Crystal & Space group & Method & Result \\
\hline
Ba$_3$TeO$_4$Cl$_2$ & Amm2 & r²SCAN & EFG V$_{zz}$ (Te) -40.9 ×10²¹ V/m²; η of the EFG at Te 0.00; EFG V$_{zz}$ (O) 9.96 ×10²¹ V/m²; η of the EFG at O 0.45; size of the O NMR quadrupolar coupling C$_Q$ 6.16 MHz; frequency of the uppermost O NQR line 1.78 MHz \\
Ni$_4$Sb$_3$Se$_5$ & R3 & r²SCAN & Re(ε) at 633 nm 5.1; imaginary part of the relative permittivity at 633 nm 23 \\
BaSr & Cmmm & r²SCAN & mean atomic volume 62 Å3/atom \\
CsCr$_3$F$_9$ & P6/mmm & r2SCAN+U & average QTAIM atomic volume of Cs 34.4 Å^3; average QTAIM atomic volume of Cr 8.1 Å^3; average QTAIM atomic volume of F 14.4 Å^3 \\
Ac2GeCl2 & P-3m1 & HSE06 & computed energy gap 1.0 eV \\
RaSnTeO6 & P312 & r²SCAN & EFG V$_{zz}$ (Ra) -28.9 ×10²¹ V/m²; η of the EFG at Ra 0.00; EFG V$_{zz}$ (Sn) 4.87 ×10²¹ V/m²; η of the EFG at Sn 0.00; EFG V$_{zz}$ (Te) 1.82 ×10²¹ V/m²; η of the EFG at Te 0.00 \\
Sr$_2$MnPaO$_6$ & I4/mmm & r2SCAN+U & formation energy relative to the convex hull 81 meV per atom; volumetric mass density 6.47 g/cc; spin-orbit-corrected formation energy per atom -3.203 eV/atom \\
La5Au2Ga & I4/mcm & r²SCAN & mean net atomic charge of La from Bader analysis 1.09 e; mean net atomic charge of Au from Bader analysis -1.80 e; mean net atomic charge of Ga from Bader analysis -1.83 e \\